{"formula": "dried amorphous SiO2 substrate with exposed, strained silicon sites and 1.4 × 10¹⁴ free OH groups per cm²", "case": "C atom (in C9H17N2Zr; bonded to 3 H and N; one of 4 alike) of reacted ZrCp(NMe2)3 (split into C9H17N2Zr (on O) and C2H6N (on Si)), adsorbate coverage of 0.69 per nm²", "xc": "r²SCAN on r²SCAN+rVV10 geometries", "remark": "one small patch, and a learned potential made the glass; the surface is metastable, as it has a lower form; other products may be lower", "Bader charge of C (ground state) [e]": 0.37, "Bader charge of C (with the core hole, counting its charge) [e]": -0.78, "adsorbate's gain of Bader electrons with the core hole (which overstates the charge transfer)": 0.07, "range of the initial-state C 1s shifts over the like atoms (highest less lowest) [eV]": 0.22}